First-principles data

formula, symmetry, case, theory, remark, result
monoclinic HfZrO₄, "Pc, #7", "Inᵢ, chemically ordered alloy, most stable configuration on the diffusion path", HSE06, a rival form or path lies close; not checked against measurements, "lowest principal elastic dipole moment at charge +1 and EF = Ev (positive sign: defect expands the lattice) 20.2 eV; elastic dipole tensor, middle principal component, q = +1, EF at VBM, positive if the defect expands the lattice 28.7 eV; P_max(q = +1, EF = E_VBM), largest eigenvalue of the elastic dipole tensor (positive = expansion) 33.8 eV"
the gas-phase dissociative electron attachment e⁻ + AsH(NMe2) → As(NMe2)⁻ + H, -, -, CCSD(T)//ωB97X-D3(BJ), not checked against measurements, thermochemical onset at 0 K 2.05 eV
polar orthorhombic (Pca21) Hf0.5Zr0.5O2 with Ga on 6.25% of the cation sites and compensating vacancies on 1.56% of the O sites, -, "(111) film at 0% biaxial strain, one quasi-random Hf15Zr15Ga2O63 cell, lowest unconstrained path found for polarization reversal in 32 formula units", r2SCAN+rVV10, -, average volume per cation in the transition-state structure 33.56 Å3; theoretical VBM–CBM gap (at the transition state) 4.1 eV
reaction Al(acac)(CH3)* → Al(acac)* + CH3* on Al/Sc-terminated Al3Sc(111), -, acac: acetylacetonate, rev-vdW-DF2, -, "aluminum-carbon distance in the activated complex (bond being broken) 2.36 Å; magnitude of the imaginary vibrational wavenumber at the saddle point, slab kept rigid 150 cm-1; transition-state net Bader charge of the adsorbate -0.95 e; ΔE_ZPE‡ for the forward reaction 0.00 eV"
reaction MoO2(acac)2(g) + 12/7 Al(CH3)3(g) → Mo(s) + 12/7 Al(acac)(CH3)2(g) + 2/7 Hacac(g) + 3/7 CHCCCH(g) + 2 H2O(g), -, "Hacac: acetylacetone (enol), acac: acetylacetonate", ωB97M-V with measured sublimation enthalpies, this method missed its lab check, heat of reaction at 298 K (ΔH) -2.15 eV
bare (111)-oriented iridium surface, -, "Cl atom (bonded to Zr, and to Ir of the surface; one of 3 alike) of intact adsorbed ZrCl4, coverage 0.98 × 10¹⁴ cm⁻²", PBEsol ΔSCF on r2SCAN+rVV10 geometries, not checked against measurements, "BE(Cl 2p3/2) + Φ(adsorbate-free surface) − BE(Cl 2p3/2, Cl bonded to Zr in ZrCl₄ gas) -2.02 eV"
two-atom system of uncharged Li and Zr in free space, -, lowest unrestricted SCF solution located, scalar-relativistic r2SCAN, -, Nα − Nβ at R = 0.1 Å 5; Nα − Nβ at R = 0.125 Å 5; Nα − Nβ at R = 0.15 Å 5; Nα − Nβ at R = 0.2 Å 5; Nα − Nβ at R = 0.25 Å 5; Nα − Nβ at R = 0.3 Å 5
B3 AlP, -, "O_P, off-centre O configuration, q = -1, n_def = 1 × 10^20 cm^-3, phonon–electron scattering omitted", r2SCAN + T-matrix and Boltzmann transport, this method missed its lab check on dopants that give free carriers, "κL (300 K, defect mass perturbation only) 94.6 W/(m·K)"
gaseous RuF2(NH2), -, name: amidodifluororuthenium, PBE0-D3(BJ)//ωB97X-D3(BJ), not checked against measurements; a ground state's spin is unsure, VIE 8.98 eV; IP_ad 8.71 eV; vertical first electron affinity 1.24 eV; adiabatic electron affinity (EA_a) 1.93 eV
reaction Co(acac)2* → Co(CH3C(O)CHC(CH2)O)(acac)* + H* on Co/Si-terminated CoSi(100), -, acac: acetylacetonate, rev-vdW-DF2, this method puts whole depositions too far uphill, reaction energy at infinite separation of the adsorbed species 0.27 eV
RuAl, Pm-3m, "under a constant hydrostatic pressure of 4 GPa, in tension along [100], other stresses relaxed, stress and strain counted from the hydrostatic state", r2SCAN, -, transverse strain ε⊥ orthogonal to [010] and the load under an applied tensile strain of 15% -4.0 %; transverse strain ε⊥ orthogonal to [010] and the load under an applied tensile strain of 16.4% -4.4 %; transverse strain ε⊥ orthogonal to [010] and the load under an applied tensile strain of 17.5% -4.8 %; transverse strain ε⊥ orthogonal to [010] and the load under an applied tensile strain of 18.1% -5.0 %; transverse strain ε⊥ orthogonal to [010] and the load under an applied tensile strain of 18.8% -5.3 %; transverse strain ε⊥ orthogonal to [010] and the load under an applied tensile strain of 20% -5.8 %
cluster of 3 Bi atoms on the bare (0001) surface of α-Al₂O₃, -, unreacted adsorbed state, PBEsol, the same calculation in r2SCAN+rVV10 missed its lab check; the flat form isn't level, energy of the heaped or upright form less the flat-lying form 0.87 eV
AlN, -, "C_Al, q = -1, C relaxed off-site, no electron–phonon scattering, defect density 1e20 cm⁻³, isotropic average", r2SCAN + T-matrix and Boltzmann transport, this method missed its lab check on dopants that give free carriers; the defect's scattering is probably a little low, "lattice thermal conductivity suppression (1 − κL/κL,0) at 300 K 47 %; defect-induced thermal resistivity at 300 K 2.6 m K/kW"
cyclo[CH(SiH)CHCHCHCH] adsorbed on Sc/Si-terminated ScSi(010) (axes c < a < b), -, -, RPBE//rev-vdW-DF2, the same calculation in rev-vdW-DF2 missed its lab check; the program warned about an electronic state, "formation energy referenced to gas-phase SiH₄, CH₄ and H₂ 6.27 eV"
gaseous LaHCl2, -, name: dichlorohydridolanthanum, ωB97X-D3(BJ), -, "ω_1 (harmonic, 6 modes in ascending order) 60 cm-1; ω_2 (harmonic, 6 modes in ascending order) 150 cm-1; ω_3 (harmonic, 6 modes in ascending order) 319 cm-1; ω_4 (harmonic, 6 modes in ascending order) 331 cm-1; ω_5 (harmonic, 6 modes in ascending order) 426 cm-1; ω_6 (harmonic, 6 modes in ascending order) 1416 cm-1"
SiCl⁺ + NH₂⁻ channel in the electron-impact ion-pair dissociation of gas-phase SiCl(NH₂), -, -, ωB97M-V//ωB97X-D3(BJ), not checked against measurements, thermochemical onset at 0 K 11.02 eV